PBEsol run on palladium telluride Pd4Te (P-421c, #114), (110) surface plane, t_film = 3.8 Å finished: computed electronic band gap = 0.00 eV
r2SCAN run on mercury zinc sulfide Hg2ZnS3 (Cmc21, #36), (010) surface plane, t_film = 10.5 Å finished: computed electronic band gap = 1.21 eV
r2SCAN run on PtAg2 (P-3m1), (10-11) surface, 6.9 Å film finished: mean nearest-neighbor separation = 2.746 Å, height difference between the highest and lowest nuclei in the film = 6.130 Å, separation of the closest pair of atoms = 2.664 Å
HSE06 run on Ag2HPO4 (P3112, #151), Li(Ag) defect (5-fold site), 1 out of 6 (remark: doubtful: it includes the strain energy of another functional's geometry) finished: substitution energy = -3.37 eV